* InGaZnO4 (amorphous, low density, 5.24 g/cm³), O atom (bonded to 3 In; 3.99 Å from the defect) at interstitial H (charge +1; as a hydroxyl; nearest metals In at 2.8 Å, Zn at 2.9 Å, In at 3.0 Å, Zn at 3.0 Å and In at 3.1 Å): DFT (r2SCAN) (remark: not checked against measurements; a learned potential made the glass; includes a lasting rearrangement of the glass; without the cell's charged background, about 0.2 eV higher per unit of positive charge; with the core hole its sign may differ) O 1s BE shift (initial state only) vs. mean O BE of the defect-free film -0.13 eV, O 1s binding energy shift without final-state effects, relative to the same atom in the absence of the defect -0.13 eV
* a-In–Ga–Zn–O with cation ratio In:Ga:Zn = 2:1:3, O atom (bonded to 3 In and 1 Ga; to 2 In and 1 Ga without the defect; 3.36 Å from the defect) at interstitial H (charge -1; as a hydroxyl; nearest metals Zn at 2.4 Å, Zn at 2.5 Å, In at 2.6 Å, In at 2.6 Å and In at 2.7 Å): DFT (r2SCAN) (remark: not checked against measurements; a learned potential made the glass; metals trap two of the electrons, and in HSE06 such forms are almost never as stable as charge +1; includes a lasting rearrangement of the glass; without the cell's charged background, about 0.2 eV higher per unit of positive charge; with the core hole its sign may differ) O 1s BE shift (initial state only) vs. mean O BE of the defect-free film 0.44 eV, O 1s binding energy shift without final-state effects, relative to the same atom in the absence of the defect 0.21 eV
* a-In–Ga–Zn–O with cation ratio In:Ga:Zn = 2:1:1, O atom (bonded to 2 In and 1 Ga; 2.56 Å from the defect) at interstitial H (charge +1; as a hydroxyl; nearest metals In at 2.7 Å, In at 2.7 Å, In at 2.8 Å, In at 3.2 Å and Ga at 3.4 Å): DFT (r2SCAN) (remark: not checked against measurements; a learned potential made the glass; without the cell's charged background, about 0.2 eV higher per unit of positive charge; with the core hole its sign may differ) O 1s BE shift (initial state only) vs. mean O BE of the defect-free film 0.61 eV, O 1s binding energy shift without final-state effects, relative to the same atom in the absence of the defect 0.17 eV
* amorphous Ga2O3, O atom (bonded to 3 Ga; 2.61 Å from the defect) at an O vacancy holding one H (charge -1; as H on metal; the missing O was bonded to 3 Ga; nearest metals Ga at 1.5 Å, Ga at 1.7 Å, Ga at 2.2 Å, Ga at 2.9 Å and Ga at 3.4 Å): DFT (r2SCAN) (remark: not checked against measurements; a learned potential made the glass; metals trap two of the electrons, and in HSE06 such forms are almost never as stable as charge +1; includes a lasting rearrangement of the glass; without the cell's charged background, about 0.2 eV higher per unit of positive charge; with the core hole its sign may differ) O 1s BE shift (initial state only) vs. mean O BE of the defect-free film -0.21 eV, O 1s binding energy shift without final-state effects, relative to the same atom in the absence of the defect -0.03 eV
* a-In–Ga–Zn–O with cation ratio In:Ga:Zn = 5:1:6, O atom (bonded to 1 In and 3 Zn; 3.07 Å from the defect) at interstitial H (charge +1; as a hydroxyl; nearest metals Zn at 2.2 Å, Zn at 2.5 Å, In at 2.6 Å, In at 2.7 Å and Ga at 2.9 Å): DFT (r2SCAN) (remark: not checked against measurements; a learned potential made the glass; without the cell's charged background, about 0.2 eV higher per unit of positive charge; with the core hole its sign may differ) O 1s BE shift (initial state only) vs. mean O BE of the defect-free film -0.39 eV, O 1s binding energy shift without final-state effects, relative to the same atom in the absence of the defect 0.24 eV
* a-In–Ga–Zn–O with cation ratio In:Ga:Zn = 3:1:1, O atom (bonded to 1 In, 1 Ga and 2 Zn; 3.40 Å from the defect) at an O vacancy holding one H (charge +1; as H on metal; the missing O was bonded to 2 In and 1 Zn; nearest metals In at 1.8 Å, Zn at 1.9 Å, In at 2.1 Å, In at 3.3 Å and Zn at 3.4 Å): DFT (r2SCAN) (remark: not checked against measurements; a learned potential made the glass; includes a lasting rearrangement of the glass; without the cell's charged background, about 0.2 eV higher per unit of positive charge; with the core hole its sign may differ) O 1s BE shift (initial state only) vs. mean O BE of the defect-free film 0.52 eV, O 1s binding energy shift without final-state effects, relative to the same atom in the absence of the defect -0.30 eV
* a-In–Ga–Zn–O with cation ratio In:Ga:Zn = 2:3:1, O atom (bonded to 2 Ga and 2 Zn; 3.43 Å from the defect) at interstitial H (charge -1; as H on metal; nearest metals Ga at 1.6 Å, Zn at 1.7 Å, Ga at 2.5 Å, Ga at 3.0 Å and In at 3.0 Å): DFT (r2SCAN) (remark: not checked against measurements; a learned potential made the glass; usually not the lowest form at this charge; includes a lasting rearrangement of the glass; without the cell's charged background, about 0.2 eV higher per unit of positive charge; with the core hole its sign may differ) O 1s BE shift (initial state only) vs. mean O BE of the defect-free film 0.24 eV, O 1s binding energy shift without final-state effects, relative to the same atom in the absence of the defect 0.15 eV
* a-In–Ga–Zn–O with cation ratio In:Ga:Zn = 2:2:1, O atom (bonded to 1 In, 1 Ga and 1 Zn; 2.91 Å from the defect) at interstitial H (charge +1; as a hydroxyl; nearest metals Ga at 2.2 Å, Ga at 2.5 Å, Ga at 2.7 Å, In at 2.8 Å and Ga at 3.3 Å): DFT (r2SCAN) (remark: not checked against measurements; a learned potential made the glass; without the cell's charged background, about 0.2 eV higher per unit of positive charge; with the core hole its sign may differ) O 1s BE shift (initial state only) vs. mean O BE of the defect-free film 0.10 eV, O 1s binding energy shift without final-state effects, relative to the same atom in the absence of the defect 0.21 eV
* a-In–Ga–Zn–O with cation ratio In:Ga:Zn = 1:3:6, O atom (neighbours Ga at 1.82 Å (which has 4 O), Zn at 1.98 Å (4 O), Zn at 2.16 Å (4 O), Zn at 2.19 Å (5 O); 2.8 Å from the defect) at an O vacancy holding one H (charge +1; as H on metal; the missing O was bonded to 2 Ga and 2 Zn; nearest metals Ga at 1.9 Å, Zn at 2.1 Å, Zn at 2.5 Å, Ga at 3.0 Å and Zn at 3.1 Å): DFT (r2SCAN) (remark: not checked against measurements; a learned potential made the glass; without the cell's charged background, about 0.2 eV higher per unit of positive charge; with the core hole its sign may differ) O 1s BE shift (initial state only) vs. mean O BE of the defect-free film -0.18 eV, O 1s binding energy shift without final-state effects, relative to the same atom in the absence of the defect 0.30 eV
* amorphous In-Ga-Zn oxide (In:Ga:Zn = 1:3:2), O atom (bonded to 1 In, 1 Ga and 1 Zn; 2.87 Å from the defect) at an O vacancy holding one H (charge +1; as H on metal; the missing O was bonded to 2 In, 1 Ga and 1 Zn; nearest metals In at 2.1 Å, In at 2.2 Å, Ga at 2.2 Å, Zn at 2.6 Å and Zn at 3.6 Å): DFT (r2SCAN) (remark: not checked against measurements; a learned potential made the glass; without the cell's charged background, about 0.2 eV higher per unit of positive charge; with the core hole its sign may differ) O 1s BE shift (initial state only) vs. mean O BE of the defect-free film 0.02 eV, O 1s binding energy shift without final-state effects, relative to the same atom in the absence of the defect 0.23 eV
* amorphous In-Zn oxide (In:Zn = 1:1), O atom (bonded to 2 In and 2 Zn; 2.63 Å from the defect) at an O vacancy holding two H (charge 0; as two H on metals; the missing O was bonded to 4 In; nearest metals In at 2.1 Å, In at 2.2 Å, In at 2.2 Å, In at 2.3 Å and Zn at 3.5 Å): DFT (r2SCAN) (remark: not checked against measurements; a learned potential made the glass; with the core hole its sign may differ) O 1s BE shift (initial state only) vs. mean O BE of the defect-free film 0.24 eV, O 1s binding energy shift without final-state effects, relative to the same atom in the absence of the defect 0.12 eV